DFT results

Ga₄Ta₂ScYAs₄ [C222] by DFT-PBEsol -> density of states within about 0.4 eV of the Fermi level 0.440 states/eV per atom, energy of mixing from ScTaGa2As2 and YTaGa2As2 in the F222 structure 1.228 meV/atom
SnSi5C4Ge2 [P3m1], N substituting for C (site 4 of 4), 1 in 12 by DFT (LDA) -> density of states within about 0.4 eV of the Fermi level 0.190 states/eV per atom
NbWSe4 [P-6m2], Ta substituting for Nb, 1 in 4 by rVV10 -> density of states within about 0.4 eV of the Fermi level 0.392 states/eV per atom
WNbS₃Se, neutral vacant tungsten site (Va_W) in a sheet, 36-atom cell by DFT (LDA) -> density of states within about 0.4 eV of the Fermi level 0.485 states/eV per atom
Al₂Nb₃TiC₂ [P3m1] by DFT-r2SCAN -> density of states within about 0.4 eV of the Fermi level 0.340 states/eV per atom
TiNbC [P3m1] by DFT-PBEsol -> density of states within about 0.4 eV of the Fermi level 0.781 states/eV per atom
tetragonal tungsten monoboride by DFT-PBEsol -> density of states within about 0.4 eV of the Fermi level 0.308 states/eV per atom
Ni₂Pd₂GeSi₃ [Pm], neutral interstitial germanium (Geᵢ), 32-atom cell by DFT-PBEsol -> density of states within about 0.4 eV of the Fermi level 0.338 states/eV per atom
Nb₄Ta₂C₃N₃ [P3m1], silicon atom occupying a carbon lattice site (Si_C) (site 3 of 3), 11.1% Si by DFT-PBE -> density of states within about 0.4 eV of the Fermi level 0.382 states/eV per atom
Au2PbP2 [Cmcm], neutral P vacancy, 30-atom cell by DFT-PBEsol -> density of states within about 0.4 eV of the Fermi level 0.309 states/eV per atom
PdPt₃Si₄ [Pm], antimony atom occupying a silicon lattice site (Sb_Si) (site 3 of 4), 1 in 16 by DFT-PBEsol -> density of states within about 0.4 eV of the Fermi level 0.275 states/eV per atom
TiZr₃Te₄P₂, freestanding sheet by DFT-PBE -> density of states within about 0.4 eV of the Fermi level 0.410 states/eV per atom